vdW-DF run on tetragonal ZnCuHf4(110) surface in P4/mmm, 4.5 Å film (remark: doubtful: it includes the strain energy of another functional's geometry) finished: surface energy = 1.91 J/m2
HISS run on tetragonal Ir2TaTi(110) surface in P4/mmm, 10.2 Å film (remark: doubtful: it includes the strain energy of another functional's geometry) finished: surface energy = 3.10 J/m2
WC run on orthorhombic Li2O(001) surface in Pnma, 11.7 Å film (remark: doubtful: it includes the strain energy of another functional's geometry) finished: surface energy = 0.67 J/m2
PET-OMat-S (machine-learned potential) run on L12 Al3Ti(111) surface in Pm-3m, 4.6 Å film finished: surface energy = 1.19 J/m2